| formula | symmetry | system | functional | remark | result |
|---|---|---|---|---|---|
| alpha-quartz SiO2 | P3221 | Cr replacing Si (Cr_Si), charge -2, spin 2, about C2 symmetry, nucleus: O with 1 Si at 1.55 Å and 1 Cr at 1.97 Å, 1.97 Å from the atom with the most spin, mean of 2 alike | PBEsol on HSE06 geometries | - | isotropic ¹⁷O HFCC -0.67 MHz; ¹⁷O dipolar hyperfine coupling T (A∥ = a_iso + 2T) -0.97 MHz; quadrupolar coupling constant χ of oxygen-17 -2.31 MHz; spin-up minus spin-down electron count in the atom's Voronoi cell 0.076 electrons |
| wurtzite ZnO | P63mc | N on O's site next to a vacancy of O, charge 0, spin 1/2, about Cs symmetry, nucleus: O with 4 Zn at 1.97 to 1.99 Å, 3.78 Å from the atom with the most spin | r2SCAN on HSE06 geometries | this charge is never the stable one; in a test radical the isotropic part was over 25% off the all-electron value | isotropic ¹⁷O HFCC -18.9 MHz; ¹⁷O dipolar hyperfine coupling T (A∥ = a_iso + 2T) -4.39 MHz |
| β-Ga2O3 | C2/m | F on O's site next to a vacancy of Ga, charge +1, spin 3/2, on the Ga site with 4 O at a mean 1.84 Å and the O site with 3 Ga at a mean 1.91 Å, about Cs symmetry, nucleus: O with 2 Ga at 1.87 to 1.99 Å, with the most spin, mean of 2 alike | r2SCAN on HSE06 geometries | the ground state is unsure; in a test radical the isotropic part was over 25% off the all-electron value | isotropic ¹⁷O HFCC -35.3 MHz; ¹⁷O dipolar hyperfine coupling T (A∥ = a_iso + 2T) -41.3 MHz |
| corundum (Al2O3) | - | Al monovacancy (V_Al), charge +3, spin 2, about C1 symmetry, nucleus: O with 4 Al at 1.86 to 1.97 Å, 2.33 Å from the atom with the most spin | DD-PBE0 on HSE06 geometries | a lower, rearranged state exists; the state is in doubt; the ground state is unsure | isotropic ¹⁷O HFCC -6.03 MHz; ¹⁷O dipolar hyperfine coupling T (A∥ = a_iso + 2T) -4.29 MHz; quadrupolar coupling constant χ of oxygen-17 2.79 MHz; spin-up minus spin-down electron count in the atom's Voronoi cell 0.094 electrons |
| rutile GeO2 | P42/mnm | Ge monovacancy (V_Ge), charge -2, spin 1, about Ci symmetry, nucleus: O with 3 Ge at 1.86 to 1.93 Å, 2.55 Å from the atom with the most spin, mean of 2 alike | DD-PBE0 on HSE06 geometries | - | isotropic ¹⁷O HFCC -2.57 MHz; ¹⁷O dipolar hyperfine coupling T (A∥ = a_iso + 2T) -2.22 MHz; quadrupolar coupling constant χ of oxygen-17 7.59 MHz; spin-up minus spin-down electron count in the atom's Voronoi cell 0.022 electrons |
| bixbyite In2O3 | Ia-3 | O interstitial (O_i), charge +1, spin 1/2, about C1 symmetry, nucleus: O with 1 O at 1.32 Å and 2 In at 2.20 to 2.27 Å, 1.32 Å from the atom with the most spin | hybrid DFT (HSE06) | - | isotropic ¹⁷O HFCC -35.2 MHz; ¹⁷O dipolar hyperfine coupling T (A∥ = a_iso + 2T) -70.7 MHz; quadrupolar coupling constant χ of oxygen-17 -14.4 MHz; EFG asymmetry (Vxx − Vyy)/Vzz 0.84; spin-up minus spin-down electron count in the atom's Voronoi cell 0.393 electrons; s contribution to the site's PAW-sphere spin magnetisation 0.007 electrons |
| monoclinic HfO2 | P21/c | Mo replacing Hf (Mo_Hf), charge -3, spin 1/2, about C1 symmetry, nucleus: O with 3 Hf at 2.08 to 2.14 Å, 2.77 Å from the atom with the most spin | r2SCAN on HSE06 geometries | this charge is never the stable one; in a test radical the isotropic part was over 25% off the all-electron value | isotropic ¹⁷O HFCC -20.4 MHz; ¹⁷O dipolar hyperfine coupling T (A∥ = a_iso + 2T) -3.37 MHz |
| HfSiO4 | I41/amd | Si on Hf's site, charge -1, spin 1/2, about C1 symmetry, nucleus: O with 2 Si at 1.65 to 1.75 Å and 1 Hf at 2.35 Å, 1.75 Å from the atom with the most spin | hybrid DFT (HSE06) | - | isotropic ¹⁷O HFCC -78.2 MHz; ¹⁷O dipolar hyperfine coupling T (A∥ = a_iso + 2T) -7.68 MHz; quadrupolar coupling constant χ of oxygen-17 -5.03 MHz; EFG asymmetry (Vxx − Vyy)/Vzz 0.69; spin-up minus spin-down electron count in the atom's Voronoi cell 0.049 electrons; s contribution to the site's PAW-sphere spin magnetisation 0.009 electrons |
| InGaZnO4 | P2/m | Ga monovacancy (V_Ga), Ga and Zn ordered in rows, charge -2, spin 1/2, about Cs symmetry, nucleus: O with 2 Zn at 1.97 Å and 1 Ga at 2.15 Å, with the most spin | hybrid DFT (HSE06) | this charge is never the stable one; a lower, rearranged state exists; the state is in doubt | isotropic ¹⁷O HFCC -51.2 MHz; ¹⁷O dipolar hyperfine coupling T (A∥ = a_iso + 2T) -128 MHz; quadrupolar coupling constant χ of oxygen-17 -14.3 MHz; EFG asymmetry (Vxx − Vyy)/Vzz 0.06; spin-up minus spin-down electron count in the atom's Voronoi cell 0.875 electrons; s contribution to the site's PAW-sphere spin magnetisation 0.013 electrons |
| periclase (MgO) | - | B replacing Mg (B_Mg), charge 0, spin 1/2, about C3v symmetry, nucleus: O with 1 B at 1.53 Å and 5 Mg at 2.09 to 2.38 Å, 1.53 Å from the atom with the most spin, mean of 3 alike | r2SCAN on HSE06 geometries | in a test radical the isotropic part was over 25% off the all-electron value | isotropic ¹⁷O HFCC -68.3 MHz; ¹⁷O dipolar hyperfine coupling T (A∥ = a_iso + 2T) -5.98 MHz |
| hexagonal La2O3 | P-3m1 | N replacing O (N_O), charge 0, spin 1/2, on the O site with 6 La at a mean 2.73 Å, about D3d symmetry, nucleus: O with 4 La at 2.35 to 2.44 Å, 5.05 Å from the atom with the most spin, mean of 6 alike | r2SCAN on HSE06 geometries | in a test radical the isotropic part was over 25% off the all-electron value | isotropic ¹⁷O HFCC -1.73 MHz; ¹⁷O dipolar hyperfine coupling T (A∥ = a_iso + 2T) -1.06 MHz |
| m-ZrO2 | - | O monovacancy (V_O), charge +1, spin 1/2, on the O site with 3 Zr at a mean 2.09 Å, about C1 symmetry, nucleus: O with 4 Zr at 2.10 to 2.28 Å, 4.98 Å from the atom with the most spin | hybrid DFT (HSE06) | - | isotropic ¹⁷O HFCC -5.84 MHz; ¹⁷O dipolar hyperfine coupling T (A∥ = a_iso + 2T) -1.24 MHz; spin-up minus spin-down electron count in the atom's Voronoi cell 0.008 electrons; s contribution to the site's PAW-sphere spin magnetisation 0.001 electrons; p-projected spin magnetization within the atom's PAW sphere 0.005 electrons |
| C-type Y2O3 | - | O monovacancy (V_O), charge -1, spin 1/2, about C1 symmetry, nucleus: O with 4 Y at 2.21 to 2.29 Å, 4.54 Å from the atom with the most spin | hybrid DFT (HSE06) | - | isotropic ¹⁷O HFCC -10.3 MHz; ¹⁷O dipolar hyperfine coupling T (A∥ = a_iso + 2T) -2.46 MHz; spin-up minus spin-down electron count in the atom's Voronoi cell 0.050 electrons; s contribution to the site's PAW-sphere spin magnetisation 0.001 electrons; p-projected spin magnetization within the atom's PAW sphere 0.009 electrons |
| sinoite (Si2N2O) | - | Ge replacing Si (Ge_Si), charge -1, spin 1/2, about C1 symmetry, nucleus: O with 1 Si at 1.61 Å and 1 Ge at 1.89 Å, 1.89 Å from the atom with the most spin | hybrid DFT (HSE06) | this charge is never the stable one | isotropic ¹⁷O HFCC -155 MHz; ¹⁷O dipolar hyperfine coupling T (A∥ = a_iso + 2T) -29.3 MHz; quadrupolar coupling constant χ of oxygen-17 3.86 MHz; EFG asymmetry (Vxx − Vyy)/Vzz 0.79; spin-up minus spin-down electron count in the atom's Voronoi cell 0.188 electrons; s contribution to the site's PAW-sphere spin magnetisation 0.017 electrons |
| β-Si3N4 | - | O–C defect pair (O_i–C_Si), charge -1, spin 1/2, about C1 symmetry, nucleus: O with 1 C at 1.22 Å, part of the defect, 4.3 Å from the atom with the most spin | r2SCAN on HSE06 geometries | this charge is never the stable one; in a test radical the isotropic part was over 25% off the all-electron value | isotropic ¹⁷O HFCC 0.10 MHz; ¹⁷O dipolar hyperfine coupling T (A∥ = a_iso + 2T) -0.11 MHz |
| HfZrO4 | Pc | Sb replacing Hf (Sb_Hf), polar orthorhombic phase, Hf and Zr in alternate (001) planes, charge -2, spin 1/2, about C1 symmetry, nucleus: O with 2 Zr at 2.04 to 2.18 Å and 1 Sb at 2.09 Å, 4.76 Å from the atom with the most spin | r2SCAN on HSE06 geometries | this charge is never the stable one; a lower, rearranged state exists; in a test radical the isotropic part was over 25% off the all-electron value | isotropic ¹⁷O HFCC -14.8 MHz; ¹⁷O dipolar hyperfine coupling T (A∥ = a_iso + 2T) -1.44 MHz |